r²SCAN gives dissolved Re in ZrSi2 (Cmcm, #63) (Δμ_i ≤ 0 and vacancy E_f ≥ 0 as the only bounds on the rich limits, no limits from other compounds) (remark: not checked against measurements) a Zr-rich equilibrium activation enthalpy of interstitial diffusion, with its most stable site as the zero of energy of 3.85 eV and a Si-rich equilibrium activation enthalpy of interstitial diffusion, with its most stable site as the zero of energy of 3.85 eV.

LC-ωPBE-D3(BJ)/SMD//B3LYP-D4 gives the wet-etch step in which H3PO4 in water breaks the Zr-O bond of the ZrO2 cluster model Zr(OH)3-OZr(OH)3 (6 added explicit waters, c(etchant) = 1 mol/L, via initial addition of the new group to the metal) (remark: this method missed its lab check; the metal has fewer neighbors than in many solids, so may react far more easily than its film; the metal may hold too few waters; ωB97M-V's barriers on metals are below measured ones; forms with a further bridge, which can be much lower, were left out) a ΔG‡ at 25 °C (maximum rise in G from the reactants or any prior on- or off-path minimum) of 56.2 kJ/mol and a log10 of the reaction rate per bond in 1/s from the Eyring equation at 25 °C with 1 M etchant of 3.0.

harmonic transition-state theory on rev-vdW-DF2 predicts that the reaction Ir(CH2CHCH2)(CH2CCH2)* → Ir(CH2CHCH2)* + CH2CCH2* on Si-terminated IrSi(011) (axes b < a < c) precovered with 15.3 Si per nm² (cell cross-section 1.57 nm^2) (remark: this method missed its lab check on clean surfaces' barriers; the surface itself rearranges; an adsorbed state may be short-lived; the saddle has no imaginary mode on a rigid slab; the layer is metastable; the saddle is mainly another motion than the bond's breaking) has a log10 of the reverse rate coefficient in s⁻¹ per surface site at 300 °C, for unit coverages of the reacting species of -10.3.

HSE06 on r²SCAN geometries predicts that a Zn atom (bonded to 4 O; 2.75 Å from the defect) (the lower in coupling of 2 such) at interstitial H (charge +1; as a hydroxyl; nearest metals In at 2.5 Å, Zn at 2.6 Å, In at 2.6 Å, Zn at 2.7 Å and Zn at 2.8 Å) in amorphous In-Ga-Zn oxide (In:Ga:Zn = 2:1:3) (remark: such values missed their lab check; a learned potential made the glass) has a ⁶⁷Zn NMR quadrupolar coupling parameter C_Q of -21.9 MHz.

rev-vdW-DF2 predicts that an ordered monolayer of the amine C4H11N (R-NH2 → RNH2*, R = butyl) on clean rutile SnO2(110) slab (packing density 2.33 molecules/nm², 1 per supercell) (remark: not checked against measurements; sensitive to the slab's thickness) has a monolayer formation energy per molecule from the uncoated substrate and the vapor (negative values favorable) of -2.14 eV and a ΔE_rxn per unit area (vs uncoated surface + gas, negative if exothermic) of -5.0 eV/nm².

r²SCAN gives the nonpolar orthorhombic Pbcn polymorph of HfO2 at cation fractions of 6.25% La and 6.25% Nb (film constrained in plane to the (001) net of the polar phase, biaxially strained by 0%, own lowest-energy orientation, alloy modeled by one Hf28La2Nb2O64 SQS) (remark: not checked against measurements) a min(a_pc, b_pc, c_pc) of 5.070 angstrom, an intermediate pseudocubic lattice parameter of 5.276 angstrom and a largest of the three pseudocubic cell lengths of 5.656 angstrom.

rev-vdW-DF2 predicts that an ordered monolayer of the carboxylic acid C8H8O2 (R-COOH → RCOO* + ½ H2, R = benzyl) on bare Ta(110) (4.35 molecules per nm², 2 per cell) (remark: this kind of calculation missed its lab check; a carboxylate has bent over, and binds through its carbon too) has a d_SAM (top uncoated-surface atom to top adsorbate atom, excl. H) of 6.8 angstrom.

a collision-limit estimate on PBE0-D3(BJ) gives the gas-phase reaction V(SiMe3)Cl3 → VCl3 + SiMe3 (remark: not checked against measurements) an upper limit of log10 k∞ (k∞ in s⁻¹) at 200 °C of 2.1, an upper limit of log10 k∞ (k∞ in s⁻¹) at 300 °C of 5.2 and an upper limit of log10 k∞ (k∞ in s⁻¹) at 400 °C of 7.3.

r²SCAN+rVV10 predicts that the reaction Ge-Ge + H2S → Ge-SH + H-Ge of one molecule with one Ge-Ge bond in non-crystalline GeSe (min. found across such bonds) (remark: this method missed its lab check on reaction energies; a learned potential made the glass) has a Δ_rE relative to the infinitely separated molecule and glass, negative if exoergic of 0.40 eV.

r²SCAN+rVV10 on rev-vdW-DF2 geometries gives an ordered monolayer of the carboxylic acid C3H6O2 (R-COOH → RCOO* + ½ H2, R = ethyl) on pristine (111) facet of Rh (packing density 5.36 molecules/nm², 1 per supercell) (remark: this kind of calculation missed its lab check; such changes were mostly too negative) a change in work function after coating (Δφ) of -1.63 eV.

DD-PBE0 on HSE06 geometries predicts that a Co-for-Hf substitution (Co_Hf) in HfZrO4 (Pc, #7) (polar orthorhombic phase, Hf and Zr in alternate (001) planes, charge -3, spin 1, about C1 symmetry, nucleus: O with 2 Zr at 2.09 to 2.14 Å and 1 Hf at 2.16 Å, 2.42 Å from the atom with the most spin) has an isotropic part of the ¹⁷O hyperfine tensor of -8.76 MHz, a ¹⁷O anisotropic hfi parameter (A∥ − a)/2 of -1.39 MHz, a C_Q(¹⁷O) of -1.09 MHz and a Voronoi spin population of the atom of 0.012 electrons.

r²SCAN gives Si self-diffusion along the Σ9 (114)[1-10] symmetric tilt grain boundary in diamond-cubic Si (charge state 0) (remark: not checked against measurements) a vacancy formation energy of Si of 2.79 eV and a formation energy E_f of the Si self-interstitial defect of 2.36 eV.

HSE06 predicts that the Be–Fe complex (Be_Ga–Fe_Ga) in monoclinic Ga2O3 (charge -1, spin 5/2, on the Ga site with 4 O at a mean 1.84 Å and the Ga site with 6 O at a mean 2.00 Å, about C1 symmetry, nucleus: Ga with 6 O at 1.92 to 2.18 Å, 2.94 Å from the atom with the most spin) (remark: the isotropic part lacks core polarization) has an A_iso(⁶⁹Ga) of 5.15 MHz and an anisotropic part (A∥ − a_iso)/2 of the ⁶⁹Ga hyperfine interaction of 0.76 MHz.

r²SCAN+rVV10 gives W/Cu(110) (single adatom, 1.5% biaxial tensile strain) (remark: the adatom is metastable, as it's lower once it enters or rearranges the surface; functionals disagree on its spin) a closest Cu separation at the energetically most favourable adsorption site of 2.46 angstrom, an adatom height at the lowest-energy site, relative to the outermost atom of the clean surface of 1.20 angstrom, an atoms-in-molecules (AIM) charge at the lowest-energy site of 0.30 e and a size of the adatom's Hirshfeld spin moment at its lowest-energy binding site of 2.83 μB.

HISS gives an oxygen divacancy (V_O–V_O) in α-quartz SiO2 (μ_tot(q = 0) = 0 μB, μ_tot(q = -1) = 1 μB, q = 0 in a metastable atomic configuration) (remark: such values missed their lab check) a PL band width W(0 K) for hole capture by the -1 state of 0.60 eV.

PBE0-D3(BJ)//ωB97X-D3(BJ) gives the gas-phase ligand exchange W(CH3)6 + Si2H6 → WH(CH3)5 + CH3SiH2SiH3 (remark: not checked against measurements) an activation enthalpy ΔH‡ at 298 K for the singlet pathway from isolated reactants of 46.9 kJ/mol.